{"compound": "TlAgCdSe2", "space_group": "P21/m", "method": "r2SCAN+rVV10", "modulus of rigidity [GPa]": 14, "Young's modulus [GPa]": 38}
{"compound": "MgTiH6", "space_group": "R-3m", "method": "PBE", "density [g/cm3]": 2.66, "energy relative to competing phases [meV/atom]": 221, "cohesive energy E_c [eV atom⁻¹]": 2.58, "electronic density of states at the Fermi level N(E_F) [per eV per atom]": 0.17}
{"compound": "CsCo2F7", "space_group": "Pmma", "method": "r2SCAN+U", "atomic volume [Å³ per atom]": 15.0}
{"compound": "Pd3Tl2Se2", "space_group": "R-3m", "method": "PBE", "density [g/cm3]": 9.57, "energy relative to competing phases [meV/atom]": -16, "cohesive energy E_c [eV atom⁻¹]": 3.26, "electronic density of states at the Fermi level N(E_F) [per eV per atom]": 0.54}
{"compound": "GeO2", "space_group": "I-4", "method": "r²SCAN", "net magnetic moment μ [μ_B/atom]": 0.00}
{"compound": "RbCdP", "space_group": "I41md", "method": "HSEsol", "calculated VBM–CBM gap [eV]": 0.24}
{"compound": "Rh3Te8", "space_group": "R-3", "method": "r²SCAN", "formation energy from the elements [eV atom⁻¹]": -0.39}
{"compound": "Na2CuCoF6", "space_group": "P21/c", "method": "r²SCAN", "formation energy from the elements [eV atom⁻¹]": -2.42}